B2O3 (space group No. 167) (under biaxial strain of +2% in the (0001) plane) was studied in r²SCAN+rVV10, where its energy relative to the unstrained cell equals 7.683 meV/atom and its mean in-plane stress, positive in tension equals 6.762 GPa. TaW6 (space group Fmmm) (+2% biaxial strain in the (010) plane, other dimensions held) was studied in GFN1-xTB (tight binding), where its energy relative to the unstrained cell equals 27.93 meV/atom and its mean in-plane stress, positive in tension equals 12.06 GPa. In2GaP3 (space group P3m1) (+1.5% uniaxial strain along [0001]) was studied in PET-OMat-S (machine-learned potential), where its energy relative to the unstrained cell equals 1.891 meV/atom and its uniaxial stress, positive in tension equals 1.684 GPa. In3GaN2As2 (space group No. 115) (under biaxial strain of -1% in the (100) plane) was studied in MACE-MPA-0 (machine-learned potential), where its energy relative to the unstrained cell equals 1.208 meV/atom and its mean in-plane stress, positive in tension equals -0.948 GPa. PbZrO3 (space group No. 38) (under biaxial strain of -1% in the (010) plane) was studied in PBEsol, where its energy relative to the unstrained cell equals 2.240 meV/atom and its mean in-plane stress, positive in tension equals -2.248 GPa. Within PET-OMAD-S (machine-learned potential), cubic ZnS (under biaxial strain of +1% in the (001) plane) is found to have an energy relative to the unstrained cell of 1.037 meV/atom and a mean in-plane stress, positive in tension of 0.871 GPa. beta-Pt2Si (-1.5% [1-100] uniaxial strain) was studied in MACE-MPA-0 (machine-learned potential), where its energy relative to the unstrained cell equals -0.155 meV/atom and its uniaxial stress, positive in tension equals 0.194 GPa. InGa2AlO6 (space group R3) (-2% uniaxial strain along [11-20]) was studied in MACE-MPA-0+D3(BJ) (machine-learned potential), where its energy relative to the unstrained cell equals 3.372 meV/atom and its uniaxial stress, positive in tension equals -5.229 GPa.